First-principles data

- C6O3N6 (#176): r²SCAN+D4 formation energy from the elements -0.2 eV atom⁻¹
- PbCa (#123): r²SCAN+rVV10 formation energy from the elements -0.7 eV atom⁻¹ [experimental value: formation enthalpy = -119.7 kJ/mol]
- AlPt4Fe3 (#47): r2SCAN meta-GGA formation energy from the elements -0.5 eV atom⁻¹
- MnCo3Ge2 (P-3m1): r2SCAN meta-GGA formation energy from the elements -0.2 eV atom⁻¹
- Pd7Fe5 (#12): r2SCAN meta-GGA formation energy from the elements -0.1 eV atom⁻¹
- Eu2Mo2O7 (Fd-3m): r2SCAN meta-GGA formation energy from the elements -2.7 eV atom⁻¹
- AlLaCaO4 (#107): r2SCAN meta-GGA formation energy from the elements -3.5 eV atom⁻¹
- SnBaS2 (#14): HSE06 hybrid DFT formation energy from the elements -1.4 eV atom⁻¹
- In3Au2Li3 (#160): r²SCAN+rVV10 formation energy from the elements -0.4 eV atom⁻¹
- LiMo2P3O12 (#5): r²SCAN+U formation energy from the elements -2.4 eV atom⁻¹
- CuTh2B10 (#55): r2SCAN meta-GGA formation energy from the elements -0.5 eV atom⁻¹
- La3Ge2Si2 (#12): r2SCAN meta-GGA formation energy from the elements -0.9 eV atom⁻¹
- LiRbP2O6 (#43): r2SCAN meta-GGA formation energy from the elements -2.5 eV atom⁻¹
- Sn9TiO20 (#12): r2SCAN meta-GGA formation energy from the elements -2.0 eV atom⁻¹
- RuMgLaBaO6 (#82): r2SCAN meta-GGA formation energy from the elements -2.7 eV atom⁻¹
- ThLu3 (#194): r2SCAN meta-GGA formation energy from the elements 0.0 eV atom⁻¹
- ScY3O6 (#148): r2SCAN meta-GGA formation energy from the elements -3.9 eV atom⁻¹
- Ag2HgGeSe4 (I-4): r²SCAN+rVV10 formation energy from the elements -0.2 eV atom⁻¹
- Sc4CaO6 (#63): r2SCAN meta-GGA formation energy from the elements -3.5 eV atom⁻¹
- chalcopyrite BeSiAs2 (I-42d): r²SCAN0 formation energy from the elements -0.3 eV atom⁻¹
- Ta2Ni4O9 (#165): r2SCAN meta-GGA formation energy from the elements -2.1 eV atom⁻¹
- ZnAg2SiTe4 (#82): r2SCAN meta-GGA formation energy from the elements -0.2 eV atom⁻¹
- MgPd4H4 (I4/m): r2SCAN meta-GGA formation energy from the elements -0.3 eV atom⁻¹
- HgAg2GeSe3S (#31): r²SCAN+rVV10 formation energy from the elements -0.2 eV atom⁻¹